{"compound": "LiSr4Mg", "space_group": "I422", "method": "MACE-MPA-0 (machine-learned potential)", "VRH shear modulus G [GPa]": 8.47, "modulus of elasticity (Hill average) [GPa]": 21.46, "single-crystal elastic constant C11 [GPa]": 24.64, "single-crystal elastic constant C12 [GPa]": 11.90, "single-crystal elastic constant C13 [GPa]": 10.97, "single-crystal elastic constant C33 [GPa]": 21.62}
{"compound": "rhombohedral BiRuO3", "space_group": "#161", "system": "ε_[0001] = -4.5%, uniaxial", "method": "GGA-PBEsol", "mean ε_trans [%]": 1.181}
{"compound": "tetragonal ZrHfO4", "space_group": "#115", "system": "pressure: 6 GPa", "method": "GGA-PBE", "conduction-band effective mass [m₀]": 0.85}
{"compound": "tetragonal TaRhCo2", "space_group": "#123", "method": "revPBE", "lowest q = 0 optical phonon frequency ν_opt (minus sign if imaginary) [cm^-1]": 129.2}
{"compound": "Ti3Nb2Ru5", "space_group": "P2/m", "system": "-0.8% uniaxial strain along [100]", "method": "AM05", "electronic density of states near the Fermi level (within about 0.2 eV) [states/eV per atom]": 0.706}
{"compound": "trigonal Au2CuInSn", "space_group": "#156", "system": "(11-20) in-plane biaxial strain of -4.5%", "method": "r²SCAN", "unit cell dimension a [Å]": 4.473, "lattice parameter c [Å]": 5.334, "calculated density [g/cm³]": 11.78, "average nearest-neighbor distance [Å]": 2.663, "shortest bond length from In to its first coordination sphere [Å]": 2.675, "largest In–ligand distance in the first coordination shell [Å]": 3.436}
{"compound": "ZnInAlO4", "space_group": "Imma", "method": "r²SCAN", "remark": "doubtful", "hole effective mass (harmonic mean over directions) [m₀]": 1.551}
{"compound": "hexagonal Ag6CSe", "space_group": "#187", "method": "PET-MAD-S 1.6 (machine-learned potential)", "volume [Å^3/atom]": 17.9}
{"compound": "nickeline (NiAs)", "method": "GGA-PBE", "electronic density of states near the Fermi level (within about 0.2 eV) [states/eV per atom]": 0.591, "average electron speed at the Fermi level [10⁵ m/s]": 5.566}
{"compound": "cubic Ir4ZrGa3", "space_group": "#229", "method": "LAK", "electronic density of states near the Fermi level (within about 0.2 eV) [states/eV per atom]": 0.640}
{"compound": "CuMgS2", "space_group": "C2/m", "method": "GGA-PBEsol", "formation enthalpy [eV per atom]": -0.73}
{"compound": "cubic SiSn", "space_group": "#221", "method": "MACE-MPA-0 (machine-learned potential)", "volume [Å^3/atom]": 21.4}